First-principles data

We ran r²SCAN+rVV10 on rhombohedral yttrium scandium oxide Y<sub>3</sub>ScO<sub>6</sub> (space group No. 148) and found that its shear elastic modulus is 68 GPa and its Young's modulus of elasticity is 178 GPa. We ran r²SCAN on SnZr<sub>2</sub>C MAX phase and found that its phonon-limited resistivity at 300 K along the most conductive direction (r2SCAN) is 14.13 uOhm cm. We ran r²SCAN+rVV10 on cubic intermetallic MnPd<sub>7</sub> (space group No. 225) and found that its ΔE<sub>f</sub> is -0.20 eV atom⁻¹. We ran PBEsol on Sr5Hg2 (space group C2/c) and found that its crystal density is 4.89 g/cm^3, its energy relative to competing phases is 13 meV per atom and its N(E<sub>F</sub>) is 1.37 per eV per atom. We ran Boltzmann equation in r²SCAN on monoclinic Cd<sub>2</sub>Si<sub>2</sub>AsP<sub>3</sub> (space group No. 5) and found that its relative coherence contribution to the lattice thermal conductivity at 300 K (BTE, r2SCAN) is 0.72 %, its max-to-min anisotropy ratio of the phonon thermal conductivity at 300 K from r²SCAN BTE calculations is 1.16, its minimum principal component of κ<sub>ph</sub>(300 K) from the BTE at the r²SCAN level is 9.28 W m-1 K-1, its r2SCAN BTE mode-averaged phonon linewidth normalized by frequency at 300 K is 0.93 % and its orientation-averaged phonon thermal conductivity at 300 K from r²SCAN Boltzmann transport calculations is 9.87 W m-1 K-1. When the (0001) surface of hexagonal niobium aluminum boride Nb<sub>2</sub>AlB<sub>6</sub> (space group No. 191) is calculated with r²SCAN+rVV10, the work function φ is 4.81 eV. When tetragonal intermetallic La<sub>4</sub>Mg (space group No. 87) is calculated with r²SCAN, the volume is 34.2 Å^3/atom. We ran HSE06 on HgAl2S4 (space group I-4) and found that its calculated direct band gap is 3.25 eV.